Simulation summary

formula  space group  case  method  remark  result
β-Ga2O3  C2/m  Zn on Ga's site, in its lowest form at each charge  HSE06  the supercell may bias an open shell's anisotropy; its two charges lie on unlike sites or axes; not checked against measurements  transition level above the valence band top at a hydrostatic volume change of -1.5% (0/-1) 0.985 eV; transition level above the valence band top at a hydrostatic volume change of +1.5% (0/-1) 0.968 eV; transition level above the valence band top at -2% biaxial strain in the (001) plane (0/-1) 1.002 eV; transition level above the valence band top at -1% strain under uniaxial stress along [100] (0/-1) 0.987 eV; transition level above the valence band top at +1% strain under uniaxial stress along [100] (0/-1) 0.962 eV
amorphous gallium zinc oxide with an atomic Ga:Zn ratio of 5:1  -  O atom (of a hydroxyl; neighbours Ga at 1.90 Å (which has 4 O), Ga at 1.93 Å (5 O); H at 0.996 Å; 1.0 Å from the defect) at an O vacancy holding two H (charge +2; as one H on metal and a hydroxyl; the missing O was bonded to 2 Ga and 2 Zn; nearest metals Ga at 1.8 Å, Zn at 2.2 Å, Ga at 2.3 Å, Zn at 2.5 Å and Ga at 3.2 Å)  r2SCAN ΔSCF  a learned potential made the glass; without the cell's charged background, about 0.2 eV higher per unit of positive charge  core-level O 1s binding-energy shift (relative to its element's mean in the defect-free film) 0.99 eV
body-centered cubic vanadium  -  orientation-averaged, single crystal, diffuse surface scattering (p = 0)  PBEsol + a Boltzmann size-effect model  the mean free path is too short for Boltzmann transport to be reliable  thin-film resistivity at 295 K (5 nm thick) 26.2 μΩ cm; thin-film resistivity at 295 K (10 nm thick) 24.5 μΩ cm; thin-film resistivity at 295 K (20 nm thick) 23.8 μΩ cm; thin-film resistivity at 295 K (50 nm thick) 23.3 μΩ cm
O vacancy plus 2 H near the a-SiO2/a-InGaZnO4 heterointerface, model 2  -  2.3 Å from interface 1 on the amorphous InGaZnO4 side  r2SCAN  one site in one model; the defect moves or rebonds away from this site; an unsure charge correction; a lower structure may be missing; not checked against measurements  binding energy (positive if bound) relative to 2 free H atoms (charge +2 before and after) 4.35 eV
amorphous Si3N4 with 4.3 NH2 and 4.3 NH per nm²  -  reaction N-H* + Ta(NtBu)(NMe2)3 → N-Ta(NtBu)(NMe2)2* + HNMe2 (Ta(NtBu)(NMe2)3 = (tert-butylimido)tris(dimethylamido)tantalum), 1.16 nm² cell  r2SCAN+rVV10  not checked against measurements; its edge-sharing tetrahedra may be unusually reactive; one patch of a glass that a learned potential made; the slab has a lower form  reaction energy (from the separated reactants to the adsorbed products) -1.40 eV; reaction energy (from the separated reactants to the separated products) -0.79 eV; desorption energy of the gaseous product 0.61 eV
rutile titanium dioxide  -  F atom occupying an O lattice site (F(O)), each chemical potential set to the energy per atom of the pure element  HSE06  not checked against measurements  formation energy with Fermi level in mid gap -2.01 eV; most stable charge with Fermi level in mid gap 1 e; formation energy with Fermi level at valence band top (charge +1) -3.72 eV; formation energy with Fermi level at valence band top (charge 0) -0.51 eV
amorphous oxide with a metal composition of In:Ga:Zn = 1:2:1  -  In atom (neighbours O at 2.13, 2.14, 2.18, 2.21, 2.21 and 2.46 Å; nearest metal Zn at 3.22 Å; 2.63 Å from the defect) at interstitial H (charge +1; as a hydroxyl; nearest metals Zn at 2.4 Å, In at 2.6 Å, In at 2.6 Å, Ga at 2.9 Å and Ga at 3.0 Å)  r2SCAN ΔSCF  not checked against measurements; a learned potential made the glass; without the cell's charged background, about 0.2 eV higher per unit of positive charge  core-level In 3d binding-energy shift (relative to its element's mean in the defect-free film) 0.33 eV
amorphous SiO2 surface bearing 4.1 OH groups per nm²  -  reaction O-H* + HfCp2Cl2 → O-Hf(C5H5)2Cl* + HCl (HfCp2Cl2 = dichlorobis(cyclopentadienyl)hafnium) at a full inhibitor layer of acetic acid (bound by AcOH + OH* → C2H3O2* + H2O; 3.4 per nm²), 1.45 nm² surface unit cell  HSE06-D3(BJ)//r2SCAN+rVV10  not checked against measurements; a spectator ligand has slipped on or left its metal; an unconfirmed saddle; one patch of a glass that a learned potential made; the slab has a lower form  transition-state energy (relative to the separated reactants) 1.92 eV; activation barrier (from the adsorbed state) 2.94 eV; shift of the transition-state energy by the inhibitor (inhibited less uninhibited surface, each at its best site) 2.39 eV